Relaxed structures from a DFT study of these cases:
- an N vacancy with added H near the interface of Si3N4 on the polar faces of Al0.25Ga0.75N
- an N vacancy near the interface of Si3N4 on the polar faces of Al0.25Ga0.75N

They can include metastable forms and reference structures, such as a clean host or a free molecule. Learned potentials proposed many of the starting structures, and made any amorphous part.

A periodic cell (Al20Ga55H22N145Si50), relaxed in r2SCAN:
292
Lattice="11.4786 0 0 -0.4415 11.4701 0 -0.3003 -0.2072 23.7841" pbc="T T T"
H 7.302 10.301 0.021
N 10.213 1.206 0.475
N 0.062 6.636 0.535
N 9.188 4.413 0.68
N 7.011 1.981 0.796
N 3.853 2.719 0.837
N 0.768 3.529 0.835
N 6.114 5.028 0.774
N 2.159 8.903 0.831
N 10.586 9.688 0.819
N 4.327 11.081 0.781
N 1.661 0.425 0.936
N 3.134 5.807 0.946
N 8.328 7.374 0.924
N 5.274 8.043 0.92
N 7.49 10.42 1.006
Al 0.426 1.683 1.349
Ga 8.761 2.505 1.254
Ga 10.164 7.862 1.333
Al 9.268 10.974 1.313
Ga 6.563 0.275 1.432
Ga 3.385 0.897 1.438
Ga 5.711 3.193 1.409
Ga 10.966 4.874 1.397
Ga 1.821 7.052 1.359
Al 0.871 10.194 1.398
Ga 2.6 4.101 1.455
Ga 7.858 5.577 1.456
Al 4.794 6.271 1.463
Ga 3.934 9.331 1.503
Ga 7.015 8.633 1.558
N 9.245 10.947 3.23
N 0.381 1.756 3.266
N 8.814 2.527 3.265
N 10.983 4.842 3.308
N 10.136 7.848 3.295
N 0.903 10.083 3.305
N 6.563 0.202 3.383
N 3.525 0.958 3.382
N 5.694 3.329 3.371
N 2.6 4.058 3.401
N 7.855 5.557 3.38
N 4.863 6.33 3.387
N 1.776 7.116 3.355
N 3.939 9.318 3.43
N 6.985 8.61 3.466
Ga 1.715 0.453 3.912
Ga 10.12 1.249 3.946
Ga 7.025 2.012 3.944
Al 3.078 5.828 3.92
Ga 10.584 9.672 3.901
Ga 3.931 2.759 3.989
Ga 0.828 3.519 3.963
Ga 9.221 4.298 3.976
Al 6.128 5.061 4.003
Ga 0.012 6.602 3.965
Ga 8.366 7.345 3.998
Al 5.26 8.078 4.042
Al 2.172 8.859 3.987
Ga 7.483 10.424 3.998
Ga 4.376 11.146 4.04
N 3.043 5.837 5.842
N 10.585 9.693 5.838
N 1.728 0.477 5.881
N 10.116 1.236 5.901
N 7.016 1.947 5.916
N 3.928 2.757 5.929
N 0.798 3.544 5.918
N 9.265 4.32 5.934
N 6.166 5.051 5.896
N 0.032 6.541 5.905
N 8.405 7.37 5.944
N 5.252 8.125 5.931
N 2.203 8.855 5.887
N 7.452 10.426 5.96
N 4.402 11.13 5.99
Ga 10.211 7.896 6.431
Ga 8.783 2.51 6.529
Ga 5.702 3.257 6.543
Ga 2.594 4.049 6.521
Al 11.008 4.805 6.52
Ga 4.809 6.311 6.535
Al 1.774 7.093 6.476
Al 3.933 9.364 6.526
Ga 0.878 10.163 6.535
Ga 9.243 10.917 6.545
Al 6.58 0.199 6.551
Ga 3.487 0.969 6.561
Ga 0.409 1.739 6.558
Ga 7.917 5.605 6.595
Ga 7.045 8.605 6.606
N 10.494 8.036 8.315
N 10.999 4.796 8.417
N 1.814 7.091 8.361
N 3.943 9.331 8.41
N 6.568 0.187 8.457
N 3.455 1.004 8.52
N 0.427 1.699 8.53
N 8.765 2.515 8.474
N 5.64 3.259 8.497
N 2.617 3.994 8.483
N 4.842 6.293 8.492
N 0.928 10.243 8.502
N 9.234 10.908 8.499
N 7.82 5.584 8.551
N 6.968 8.564 8.577
H 9.581 7.793 8.702
Ga 0.079 6.574 9.006
Ga 10.09 1.24 9.115
Ga 6.989 1.978 9.103
Al 3.904 2.747 9.106
Ga 0.843 3.513 9.135
Ga 9.199 4.333 9.06
Al 6.089 4.998 9.085
Ga 3.046 5.793 9.094
Al 5.197 8.071 9.05
Ga 2.177 8.866 9.105
Ga 7.459 10.365 9.117
Ga 4.326 11.127 9.07
Al 1.756 0.482 9.173
Ga 10.659 9.788 9.192
Ga 8.047 7.253 9.716
N 0.01 6.616 10.914
N 5.058 8.062 10.929
N 3.845 2.726 11.004
N 9.12 4.353 10.982
N 5.981 4.89 10.972
N 2.914 5.813 11.037
N 4.242 11.035 11.013
N 1.674 0.461 11.098
N 10.032 1.289 11.058
N 7.016 1.935 11.076
N 0.77 3.486 11.131
N 2.133 8.81 11.075
N 7.42 10.312 11.078
N 10.585 9.8 11.196
Ga 10.049 7.905 11.363
Ga 10.925 4.877 11.511
Ga 6.454 0.113 11.598
Al 8.75 2.58 11.58
Ga 7.647 5.603 11.615
Ga 4.704 6.235 11.57
Ga 6.825 8.497 11.564
Al 3.855 9.276 11.629
Ga 3.45 0.95 11.723
Al 0.321 1.696 11.655
Ga 5.603 3.141 11.653
Al 1.652 7.07 11.669
Ga 2.559 4.035 11.781
Ga 9.117 10.998 11.764
Ga 0.922 10.126 11.88
H 0.199 1.5 13.234
H 3.728 1.111 13.302
N 9.928 7.808 13.337
N 6.074 -0.013 13.428
N 8.91 2.945 13.383
N 10.756 5.214 13.431
N 6.932 8.273 13.435
N 8.025 5.777 13.485
N 4.974 6.096 13.461
N 1.359 7.163 13.534
N 4.022 8.687 13.571
N 5.542 3.115 13.737
N 2.926 4.262 13.652
N 9.004 -0.004 13.805
N 1.558 9.839 13.822
H 6.518 3.364 13.94
H -0.05 4.558 13.861
Si 9.116 4.572 13.906
Si -0.268 6.868 14.045
Si 8.37 7.431 13.959
H 4.231 9.616 13.974
Si 5.445 7.603 14.052
Si 4.526 4.637 14.214
H 0.411 2.664 14.274
Si 2.347 8.342 14.323
Si 5.575 1.325 14.447
H 9.306 10.976 14.358
Si 6.941 11.182 14.486
Si 8.813 1.722 14.564
N 0.519 3.402 14.984
N 7.236 1.38 15.142
Si 2.143 3.897 15.115
Si 0.879 10.618 15.11
N 1.504 0.82 15.377
N 10.652 10.659 15.529
N 9.173 4.34 15.578
N 3.342 2.742 15.714
N 8.455 7.886 15.668
N 4.634 0.461 15.773
N 10.068 1.847 15.767
N -0.416 6.825 15.817
N 5.671 7.653 15.756
N 6.568 10.175 15.786
N 4.689 4.834 15.943
Si 10.585 3.473 16.009
N 2.782 8.047 16.011
Si -0.123 0.822 16.133
Si 3.002 1.181 16.149
H 9.018 5.135 16.183
N 1.929 5.26 16.233
Si 7.021 8.591 16.285
Si 9.784 7.605 16.722
Si 4.35 7.929 16.75
Si 4.518 3.346 16.84
N 1.269 10.037 16.75
Si 5.25 10.864 16.778
H 6.404 2.069 16.918
Si 3.419 5.395 17.05
Si 0.474 5.779 16.967
Si -0.383 10.212 17.149
N 11.047 4.231 17.444
N 4.228 9.575 17.385
Si 2.49 9.171 17.45
N 5.68 2.368 17.578
H 6.793 6.052 17.688
N 2.585 1.351 17.799
N 10.278 8.929 17.781
N -0.161 0.329 17.858
N 9.38 6.451 17.916
N 4.037 6.701 17.948
N 6.843 0.122 18.026
N 7.08 8.767 18
N 3.473 4.008 18.055
H 2.033 0.612 18.208
N 0.59 6.765 18.412
H 8.739 2.148 18.505
Si 7.917 6 18.636
Si 7.365 10.363 18.728
Si 2.657 2.735 18.798
Si 10.053 3.897 18.893
Si 5.911 1.282 19.006
N 9.637 2.217 18.979
N 8.346 4.438 19.183
Si 10.555 6.523 19.199
N 2.097 8.854 19.187
Si 10.353 0.695 19.278
N 8.969 10.68 19.36
Si 10.1 9.303 19.489
Si 6.495 8.127 19.568
Si 4.262 6.281 19.669
N 4.973 -0.054 19.81
N 1.278 3.03 19.819
Si 1.59 7.272 19.777
N 10.922 4.992 19.914
N 3.794 2.314 19.994
N 5.416 4.911 20.015
N 2.547 5.864 20.115
N 7.494 6.865 20.096
N 4.886 7.927 20.118
N 6.393 2.486 20.223
N 9.893 7.775 20.157
N 6.635 9.756 20.168
Si 7.107 4.054 20.289
N 2.137 0.322 20.372
N -0.036 9.895 20.444
Si 1.712 10.066 20.437
Si 1.113 4.66 20.459
Si 4.889 3.379 20.612
Si 3.77 0.748 20.656
Si 4.777 9.741 20.655
Si 1.123 1.602 20.911
N 10.983 0.94 20.998
H -0.397 10.709 20.959
Si 8.694 7.377 21.317
N 0.698 7.376 21.403
H 0.154 8.238 21.363
N 3.137 9.881 21.53
Si 7.261 10.098 21.767
N 8.368 0.287 22.02
N 7.354 4.324 22.03
N 0.772 4.836 22.174
N 9.549 6.037 22.215
N 8.208 8.751 22.17
N 4.076 0.944 22.335
N 4.518 3.652 22.273
N 5.532 10.149 22.258
H 7.567 0.827 22.37
Si 9.809 1.262 22.377
N 1.674 2.304 22.394
N 10.114 3.042 22.379
H 5.482 6.143 22.401
Si -0.16 6.25 22.496
Si 8.964 4.41 22.687
Si 5.776 4.753 22.803
Si 4.056 10.83 22.814
Si 3.433 2.418 22.901
Si 0.378 3.358 22.896
H 1.946 8.68 23.594
H 10.229 9.456 23.579
H 7.966 7.323 23.697
H 5.007 7.893 23.683

A periodic cell (Al20Ga55H22N145Si50, charge +2), relaxed in r2SCAN:
292
Lattice="11.4786 0 0 -0.4415 11.4701 0 -0.3003 -0.2072 23.7841" pbc="T T T"
H 7.282 10.314 0.027
N 10.197 1.2 0.479
N 0.043 6.632 0.545
N 9.176 4.409 0.686
N 6.992 1.982 0.796
N 3.834 2.716 0.839
N 0.75 3.524 0.843
N 6.091 5.028 0.774
N 2.128 8.899 0.848
N 10.564 9.681 0.828
N 4.306 11.08 0.781
N 8.306 7.371 0.928
N 5.247 8.043 0.92
N 1.638 0.417 0.956
N 3.103 5.807 0.965
N 7.471 10.422 1.013
Ga 8.744 2.499 1.241
Ga 10.142 7.858 1.333
Al 9.252 10.969 1.316
Ga 6.539 0.277 1.424
Ga 3.363 0.894 1.438
Al 0.405 1.68 1.354
Ga 5.689 3.191 1.4
Ga 10.953 4.874 1.403
Ga 7.837 5.572 1.449
Ga 1.791 7.051 1.377
Al 0.841 10.188 1.416
Ga 2.579 4.096 1.458
Al 4.768 6.271 1.456
Ga 6.99 8.633 1.548
Ga 3.905 9.331 1.499
N 9.23 10.937 3.243
N 0.359 1.756 3.275
N 8.793 2.518 3.26
N 10.966 4.848 3.321
N 10.104 7.843 3.302
N 0.861 10.076 3.333
N 6.531 0.205 3.379
N 3.495 0.955 3.388
N 5.665 3.324 3.365
N 2.578 4.055 3.41
N 7.828 5.549 3.379
N 4.83 6.331 3.385
N 1.735 7.114 3.382
N 3.901 9.32 3.43
N 6.953 8.613 3.463
Ga 1.686 0.447 3.909
Ga 10.1 1.244 3.937
Ga 7 2.014 3.923
Al 3.044 5.829 3.916
Ga 10.549 9.648 3.93
Ga 3.905 2.754 3.983
Ga 0.807 3.519 3.96
Ga 9.204 4.288 3.951
Al 6.092 5.058 3.978
Ga -0.032 6.612 3.993
Ga 8.336 7.343 3.976
Al 5.221 8.08 4.018
Al 2.14 8.857 3.995
Ga 7.458 10.434 3.969
Ga 4.346 11.144 4.031
N 1.696 0.461 5.894
N 10.1 1.229 5.899
N 6.991 1.957 5.906
N 3.9 2.752 5.933
N 0.778 3.545 5.923
N 9.252 4.305 5.918
N 6.116 5.046 5.876
N 3.001 5.845 5.853
N 8.34 7.361 5.931
N 5.202 8.131 5.911
N 2.168 8.854 5.905
N 10.537 9.647 5.899
N 7.425 10.451 5.937
N -0.033 6.564 5.962
N 4.372 11.131 5.991
Al 6.548 0.215 6.523
Ga 0.39 1.738 6.546
Ga 8.762 2.498 6.502
Ga 5.672 3.255 6.524
Ga 2.574 4.051 6.51
Al 10.988 4.8 6.516
Ga 7.879 5.564 6.496
Ga 4.774 6.319 6.509
Al 1.726 7.098 6.484
Ga 10.111 7.873 6.535
Ga 6.985 8.641 6.503
Al 3.897 9.37 6.518
Ga 0.838 10.149 6.538
Ga 9.215 10.921 6.532
Ga 3.456 0.965 6.552
N 6.541 0.215 8.438
N 11 4.788 8.423
N 1.729 7.098 8.385
N 3.928 9.329 8.418
N 3.427 1.002 8.527
N 0.423 1.699 8.529
N 8.759 2.505 8.456
N 5.638 3.286 8.495
N 2.617 4.006 8.482
N 7.837 5.571 8.473
N 4.828 6.315 8.479
N 10.094 7.909 8.528
N 6.961 8.617 8.492
N 0.849 10.191 8.528
N 9.216 10.921 8.497
Ga 9.213 4.303 9.007
Al 6.099 5.031 9.037
Ga -0.024 6.591 9.003
Ga 8.313 7.36 9.042
Al 5.216 8.085 9.017
Ga 10.096 1.244 9.094
Ga 6.982 1.999 9.082
Al 3.904 2.757 9.093
Ga 0.856 3.509 9.117
Ga 3.023 5.809 9.077
Ga 2.159 8.861 9.1
Ga 7.434 10.424 9.069
Ga 4.311 11.138 9.054
Al 1.726 0.457 9.159
Ga 10.566 9.718 9.173
N 9.2 4.333 10.943
N 6.133 5.012 10.939
N -0.033 6.642 10.948
N 5.224 8.078 10.913
N 10.071 1.305 11.046
N 3.909 2.77 11
N 2.959 5.842 11.032
N 7.444 10.396 11.041
N 4.267 11.049 11.001
N 1.69 0.452 11.095
N 7.045 1.977 11.062
N 0.824 3.492 11.129
N 2.185 8.805 11.077
N 10.542 9.752 11.23
Ga 10.985 4.849 11.507
Ga 7.854 5.59 11.546
Ga 10.09 7.898 11.484
Ga 6.966 8.611 11.539
Ga 6.459 0.168 11.591
Al 8.784 2.579 11.566
Ga 5.671 3.216 11.638
Ga 4.771 6.267 11.556
Al 3.932 9.276 11.599
Ga 3.483 0.973 11.705
Al 0.356 1.705 11.653
Al 1.679 7.077 11.665
Ga 2.609 4.054 11.784
Ga 9.123 11.057 11.757
Ga 0.971 10.128 11.864
H 0.217 1.496 13.228
H 3.746 1.131 13.288
N 6.09 0.001 13.419
N 8.948 2.962 13.368
N 10.809 5.219 13.437
N 8.15 5.81 13.431
N 5.022 6.105 13.447
N 6.981 8.265 13.406
N 1.414 7.154 13.543
N 10.006 7.846 13.486
N 4.063 8.703 13.545
N 5.569 3.147 13.716
N 2.947 4.289 13.653
N 9.018 0.011 13.793
H 10.213 8.8 13.8
N 1.555 9.819 13.81
H 6.54 3.384 13.95
H -0.006 4.535 13.875
Si 9.176 4.566 13.919
H 4.278 9.637 13.94
Si 8.335 7.404 14.032
Si 5.468 7.618 14.038
Si 4.549 4.654 14.214
Si -0.13 6.77 14.15
H 0.439 2.651 14.282
Si 2.4 8.355 14.325
Si 5.575 1.34 14.44
H 9.322 11.019 14.364
Si 6.952 11.209 14.489
Si 8.829 1.742 14.559
N 0.538 3.409 14.971
N 7.25 1.406 15.125
Si 2.17 3.898 15.117
Si 0.91 10.613 15.114
N 1.515 0.813 15.371
N 10.673 10.626 15.511
N 9.204 4.338 15.582
N 3.367 2.739 15.697
N 5.7 7.667 15.739
N 8.474 7.882 15.693
N 4.648 0.46 15.763
N 10.092 1.84 15.75
N 6.593 10.187 15.779
N 4.706 4.839 15.938
N -0.385 6.793 15.863
Si 10.615 3.458 16.023
N 2.814 8.045 15.996
Si -0.114 0.8 16.131
Si 3.015 1.183 16.147
H 9.036 5.111 16.214
N 1.943 5.258 16.236
Si 7.032 8.61 16.308
Si 4.377 7.927 16.748
N 1.289 10.019 16.743
Si 4.535 3.347 16.84
Si 9.805 7.584 16.766
Si 5.265 10.872 16.785
H 6.427 2.077 16.933
Si 0.503 5.739 17.025
Si 3.438 5.397 17.053
Si -0.362 10.193 17.152
N 4.248 9.574 17.377
N 11.068 4.208 17.46
Si 2.513 9.166 17.464
N 5.689 2.367 17.579
H 6.811 6.041 17.686
N -0.157 0.309 17.843
N 2.582 1.358 17.787
N 10.295 8.915 17.787
N 9.393 6.425 17.933
N 4.057 6.704 17.945
N 6.846 0.124 18.029
N 3.481 4.006 18.044
N 7.087 8.769 18.008
H 2.044 0.615 18.206
N 0.6 6.75 18.437
H 8.725 2.137 18.54
Si 7.92 5.985 18.653
Si 7.367 10.367 18.743
Si 2.668 2.735 18.799
Si 10.057 3.88 18.916
Si 5.902 1.281 19.018
N 9.646 2.202 18.966
N 8.355 4.424 19.197
Si 10.564 6.507 19.23
N 2.104 8.849 19.187
Si 10.36 0.682 19.279
N 8.977 10.67 19.354
Si 10.104 9.295 19.503
Si 6.5 8.125 19.581
Si 4.275 6.277 19.68
N 4.973 -0.067 19.808
N 1.298 3.028 19.826
Si 1.603 7.269 19.8
N 10.931 4.974 19.928
N 3.822 2.298 19.968
N 5.423 4.902 20.014
N 2.562 5.86 20.122
N 7.497 6.86 20.1
N 4.89 7.924 20.121
N 6.402 2.477 20.233
N 9.893 7.768 20.165
N 6.639 9.754 20.175
Si 7.111 4.044 20.303
N 2.138 0.321 20.361
N -0.031 9.89 20.444
Si 1.716 10.066 20.439
Si 1.127 4.652 20.477
Si 4.894 3.371 20.616
Si 3.772 0.74 20.654
Si 4.777 9.736 20.663
Si 1.124 1.596 20.914
N 10.984 0.935 20.994
H -0.392 10.702 20.963
Si 8.693 7.371 21.329
N 0.7 7.369 21.411
H 0.16 8.233 21.372
N 3.134 9.878 21.531
Si 7.258 10.094 21.779
N 8.364 0.283 22.013
N 7.347 4.324 22.039
N 0.774 4.83 22.187
N 9.548 6.03 22.218
N 8.206 8.746 22.177
H 7.558 0.833 22.333
N 4.07 0.943 22.332
N 4.505 3.649 22.27
N 5.527 10.146 22.264
Si 9.803 1.256 22.378
N 1.665 2.295 22.4
N 10.107 3.036 22.38
H 5.468 6.143 22.398
Si -0.162 6.243 22.507
Si 8.957 4.405 22.694
Si 5.762 4.754 22.803
Si 4.048 10.828 22.816
Si 3.422 2.413 22.902
Si 0.368 3.35 22.902
H 1.904 8.674 23.611
H 10.213 9.451 23.587
H 7.947 7.322 23.7
H 4.978 7.894 23.683

A periodic cell (Al20Ga55H22N145Si50, charge +4), relaxed in HSE06:
292
Lattice="11.4786 0 0 -0.4415 11.4701 0 -0.3003 -0.2072 23.7841" pbc="T T T"
H 7.293 10.288 0.036
N 10.194 1.199 0.475
N 0.035 6.632 0.543
N 9.171 4.408 0.687
N 6.989 1.981 0.816
N 3.83 2.714 0.834
N 0.747 3.522 0.84
N 6.087 5.028 0.772
N 10.559 9.677 0.842
N 4.303 11.077 0.772
N 8.304 7.371 0.944
N 5.247 8.044 0.935
N 2.122 8.9 0.85
N 1.633 0.417 0.977
N 3.095 5.807 0.996
N 7.467 10.413 1.022
Ga 8.744 2.496 1.229
Ga 10.137 7.855 1.339
Al 9.248 10.97 1.312
Ga 6.534 0.272 1.411
Ga 3.364 0.894 1.428
Al 0.4 1.68 1.35
Ga 5.681 3.192 1.388
Ga 10.951 4.872 1.389
Ga 7.83 5.571 1.446
Ga 1.783 7.055 1.368
Al 0.836 10.188 1.419
Ga 2.573 4.089 1.452
Al 4.764 6.27 1.452
Ga 3.898 9.331 1.491
Ga 6.987 8.628 1.565
N 9.225 10.94 3.243
N 0.352 1.76 3.276
N 8.789 2.516 3.256
N 10.963 4.848 3.314
N 10.094 7.842 3.327
N 0.856 10.076 3.338
N 6.523 0.206 3.374
N 3.493 0.956 3.385
N 5.657 3.323 3.36
N 2.571 4.052 3.41
N 7.826 5.552 3.395
N 4.826 6.332 3.385
N 1.727 7.117 3.382
N 3.893 9.324 3.427
N 6.952 8.612 3.493
Ga 1.684 0.451 3.885
Ga 10.096 1.247 3.926
Ga 6.994 2.016 3.899
Ga 0.801 3.52 3.948
Ga 9.208 4.279 3.928
Al 3.037 5.829 3.889
Ga 10.545 9.657 3.913
Ga 7.453 10.45 3.948
Ga 3.899 2.754 3.969
Al 6.077 5.053 3.959
Ga -0.029 6.604 3.976
Ga 8.329 7.341 3.984
Al 5.202 8.08 4.002
Al 2.135 8.857 3.987
Ga 4.341 11.146 4.019
N 2.997 5.845 5.846
N 1.691 0.466 5.885
N 10.096 1.229 5.897
N 6.985 1.965 5.899
N 3.888 2.752 5.927
N 0.77 3.547 5.922
N 9.256 4.293 5.906
N 6.092 5.04 5.864
N 5.175 8.133 5.902
N 2.156 8.857 5.906
N 10.535 9.662 5.892
N 7.42 10.473 5.927
N -0.029 6.557 5.958
N 8.329 7.363 6.016
N 4.365 11.133 5.989
Ga 7.857 5.5 6.429
Ga 6.929 8.691 6.434
Al 6.536 0.229 6.508
Ga 3.448 0.968 6.532
Ga 0.387 1.741 6.528
Ga 8.758 2.488 6.486
Ga 5.655 3.248 6.503
Ga 2.566 4.052 6.489
Al 10.985 4.796 6.507
Ga 4.76 6.32 6.489
Al 1.73 7.096 6.469
Ga 10.163 7.889 6.477
Al 3.879 9.378 6.505
Ga 0.837 10.162 6.519
Ga 9.209 10.928 6.519
N 6.535 0.222 8.436
N 10.988 4.796 8.43
N 7.819 5.543 8.445
N 1.722 7.099 8.383
N 3.914 9.336 8.414
N 3.421 1.003 8.515
N 0.415 1.705 8.523
N 8.754 2.507 8.453
N 5.626 3.288 8.484
N 2.608 4.013 8.472
N 4.824 6.324 8.477
Ga 8.297 7.361 8.522
N 10.098 7.915 8.532
N 6.932 8.643 8.473
N 0.836 10.195 8.522
N 9.206 10.922 8.496
Ga 9.207 4.3 8.99
Al 6.082 5.029 9.009
Ga -0.028 6.592 8.986
Al 5.199 8.093 8.998
Ga 7.428 10.437 9.049
Ga 4.303 11.146 9.034
Al 1.72 0.465 9.136
Ga 10.093 1.247 9.078
Ga 6.974 2.01 9.057
Al 3.889 2.759 9.068
Ga 0.852 3.51 9.101
Ga 3.02 5.808 9.058
Ga 2.145 8.866 9.076
Ga 10.556 9.729 9.152
N 9.199 4.324 10.94
N 6.092 4.996 10.926
N 5.184 8.095 10.911
N 10.076 1.298 11.035
N 3.885 2.769 10.982
N 2.98 5.831 11.022
N 0.006 6.628 10.952
N 7.452 10.437 11.041
N 4.268 11.053 10.994
N 1.7 0.476 11.075
N 7.042 2.006 11.052
N 0.817 3.504 11.119
N 2.151 8.808 11.072
N 10.563 9.819 11.237
Ga 10.985 4.842 11.524
Ga 6.44 0.233 11.586
Al 0.359 1.717 11.637
Al 8.802 2.551 11.559
Ga 5.619 3.181 11.636
Ga 4.765 6.271 11.566
Al 3.875 9.293 11.587
Ga 3.481 0.985 11.692
Ga 7.743 5.259 11.694
Al 1.743 7.054 11.672
Ga 10.565 8.044 11.697
Ga 6.698 8.878 11.685
Ga 2.599 4.049 11.785
Ga 9.125 11.088 11.802
Ga 1.034 10.205 11.887
H 0.223 1.48 13.208
H 3.73 1.119 13.276
N 6.108 0.008 13.415
N 8.952 2.978 13.359
N 8.215 5.815 13.409
N 5.051 6.069 13.443
N 6.982 8.216 13.381
N 10.847 5.216 13.452
N 1.412 7.176 13.536
N 10.048 7.867 13.547
N 4.071 8.686 13.536
N 5.555 3.126 13.709
N 2.935 4.298 13.651
N 9.028 0.022 13.799
N 1.576 9.835 13.806
H 6.524 3.357 13.948
H 0.025 4.52 13.895
Si 9.233 4.563 13.944
H 4.298 9.61 13.941
Si 8.355 7.406 14.032
H 10.229 8.787 13.97
Si 5.456 7.578 14.057
Si 4.535 4.629 14.225
Si -0.092 6.744 14.208
H 0.455 2.633 14.313
Si 2.412 8.369 14.334
H 9.333 11.041 14.38
Si 5.573 1.337 14.457
Si 6.96 11.23 14.504
Si 8.836 1.761 14.569
N 0.543 3.408 14.978
N 7.255 1.419 15.12
Si 2.173 3.901 15.131
Si 0.921 10.616 15.121
N 1.517 0.814 15.369
N 10.683 10.618 15.501
N 9.217 4.33 15.593
N 10.106 1.838 15.74
N 3.376 2.741 15.683
N 5.707 7.662 15.738
N 8.478 7.876 15.684
N 4.651 0.462 15.756
N 6.595 10.185 15.767
N 4.697 4.837 15.937
N -0.382 6.776 15.888
Si 10.63 3.448 16.044
N 2.823 8.044 15.99
Si -0.107 0.79 16.134
Si 3.017 1.189 16.148
H 9.041 5.087 16.242
N 1.937 5.26 16.24
Si 7.036 8.612 16.312
N 1.293 10.009 16.734
Si 4.53 3.346 16.847
Si 9.804 7.576 16.785
Si 4.383 7.926 16.755
Si 5.269 10.874 16.793
H 6.429 2.077 16.947
Si 3.434 5.398 17.058
Si 0.5 5.723 17.056
Si -0.359 10.186 17.153
N 4.247 9.572 17.362
N 11.072 4.204 17.475
Si 2.517 9.162 17.469
N 5.676 2.357 17.575
H 6.815 6.04 17.694
N -0.156 0.302 17.835
N 2.572 1.37 17.777
N 10.293 8.91 17.783
N 9.396 6.412 17.939
N 4.056 6.705 17.943
N 6.829 0.124 18.026
N 3.479 4.007 18.043
N 7.086 8.772 18.004
H 2.049 0.623 18.206
N 0.598 6.75 18.445
H 8.685 2.152 18.681
Si 7.922 5.981 18.666
Si 7.36 10.372 18.742
Si 2.677 2.732 18.806
Si 10.059 3.881 18.931
Si 5.872 1.287 19.024
N 9.659 2.204 18.955
N 8.361 4.424 19.212
Si 10.565 6.507 19.247
N 2.106 8.846 19.18
Si 10.363 0.68 19.28
N 8.975 10.673 19.34
Si 10.097 9.298 19.5
Si 6.5 8.124 19.583
Si 4.277 6.276 19.684
N 4.972 -0.081 19.804
N 1.319 3.034 19.838
Si 1.603 7.268 19.803
N 3.858 2.273 19.938
N 10.941 4.974 19.934
N 5.422 4.901 20.021
N 2.564 5.863 20.12
N 7.494 6.858 20.102
N 4.889 7.926 20.112
N 6.409 2.48 20.228
N 9.882 7.772 20.165
N 6.64 9.752 20.172
N 2.135 0.324 20.346
Si 7.107 4.051 20.31
N -0.03 9.893 20.425
Si 1.715 10.069 20.427
Si 1.137 4.659 20.485
Si 4.901 3.362 20.617
Si 3.77 0.722 20.654
Si 4.777 9.736 20.659
Si 1.126 1.597 20.914
H -0.389 10.703 20.947
N 10.988 0.932 20.993
Si 8.685 7.371 21.333
H 0.142 8.222 21.347
N 0.687 7.362 21.395
N 3.133 9.89 21.517
Si 7.256 10.091 21.777
N 8.37 0.274 22.014
N 7.341 4.327 22.042
N 0.774 4.83 22.192
N 9.543 6.028 22.216
N 8.192 8.739 22.184
H 7.559 0.835 22.292
N 4.062 0.941 22.328
N 4.499 3.642 22.265
N 5.524 10.144 22.255
Si 9.805 1.252 22.377
N 1.661 2.292 22.401
N 10.103 3.032 22.384
H 5.45 6.141 22.398
Si -0.172 6.238 22.499
Si 8.953 4.403 22.694
Si 5.754 4.752 22.796
Si 4.047 10.828 22.806
Si 3.416 2.41 22.897
Si 0.362 3.347 22.899
H 1.891 8.684 23.614
H 10.21 9.445 23.603
H 7.946 7.332 23.718
H 4.989 7.894 23.699
